First-principles data

r2SCAN meta-GGA run on In4As3P (space group P-43m, #215) finished: calculated E_gap = 0.30 eV